Computed values

Li2 N2 Sn1 [P-3m1], neutral N-site vacancy, N-rich growth conditions by r2SCAN+rVV10 → formation energy 3.58 eV
trirutile Fe2TeO6, neutral Te-site vacancy, Te-rich growth conditions by r2SCAN+U → formation energy 10.26 eV